| Formula | System | Functional | Remark | Result |
|---|---|---|---|---|
| SiO₂ on Si(001) | Si dangling bond (backed by three Si, a model of the Pb1 centre) near the interface, 0.7 Å into the Si from interface 2 | HSE06 | one site in one model; this method failed its lab check | vertical level above valence band of Si (charge 0 to -1) 1.28 eV; relaxation energy after the vertical transition (charge 0 to -1) 0.33 eV; vertical level above valence band of Si (charge -1 to 0) 0.47 eV; relaxation energy after the vertical transition (charge -1 to 0) 0.48 eV; mass-weighted displacement ΔQ between the charge states (0/-1) 3.0 amu^½ Å |
| a Si dangling bond (backed by three Si) near the interface of HfO2/SiO2 on Si(001) | 0.6 Å into the Si from interface 1, the upper (001) face of Si against SiO2 | HSE06 | one site in one model; one charge is only metastable; this method failed its lab check | vertical level above valence band of Si (charge +1 to 0) 0.32 eV; relaxation energy after the vertical transition (charge +1 to 0) 0.33 eV; mass-weighted displacement ΔQ between the charge states (+1/0) 3.3 amu^½ Å |